Calculations on ordered InAs0.2P0.6Sb0.2 (space group P1) with GGA-PBEsol yield an E_mix (ref. In5As4Sb and In5P4Sb, both I-4) of 1.176 meV/atom.